First-principles data

OH-terminated α-cristobalite SiO2(101) with 4.9 OH nm⁻² as single silanols, reaction O-AlMeCl* + H → O-AlMe* + HCl (ligand's removal by a hydrogen atom; following O-H* + AlMe2Cl → O-AlMeCl* + CH4; the grafted Al is bonded to one O and one OH of the surface), simulation box cross-sectional area: 1.63 nm2 by rev-vdW-DF2//r2SCAN+rVV10 (remark: not checked against measurements; no other adsorption site was searched) → adsorption energy E_ads of the reactant (negative = exothermic) -0.08 eV
NH2/NH-terminated a-Si3N4 (4.3 NH2 nm⁻², 4.3 NH nm⁻²), etch step (*N)SiF3 + H2O(g) → *NH + SiF3(OH)(g) (H2O breaking the last Si-N back bond; once the site has reacted with 2 HF), scission of the 1.68 Å bond at the Si with starting bonds Si-F 1.57, 1.58, 1.59 Å and Si-N 1.68 Å, in-plane cell area 1.16 nm² by RPBE//r2SCAN+rVV10 (remark: not checked against measurements; one patch of a glass that a learned potential made; one site of one small amorphous model; the reference surface relaxed to a lower form; the surface is metastable, as it has a lower form) → adsorption energy E_ads before reaction (negative = exothermic) -0.23 eV
hydroxylated monoclinic HfO2(-111), with 2.3 terminal OH and 2.3 bridging OH per nm², reaction O-GaMe2* + H2O → O-GaMe(OH)* + CH4 (co-reactant's ligand exchange; following O-H* + GaMe3 → O-GaMe2* + CH4; the grafted Ga is bonded to one O and one OH of the surface), 1.31 nm² cell by HSE06-D3(BJ)//r2SCAN+rVV10 (remark: not checked against measurements) → adsorption energy E_ads of the reactant (negative = exothermic) -1.34 eV, final-state energy with the by-product desorbed, referenced to the isolated reactants -1.59 eV, ΔE (separated reactants → adsorbed products, before desorption) -1.89 eV, ΔE for desorption of the volatile product 0.30 eV
otherwise H-covered Si(110), reaction SiH4(g) → SiH3* + H* (dissociative adsorption) at two top atoms that face each other across a trough (bare Si and bare Si), 1.25 nm² cell by r2SCAN+rVV10 (remark: not checked against measurements) → E_ads before reaction (negative = bound) -0.18 eV, overall reaction energy, from the separated reactants to the product -2.36 eV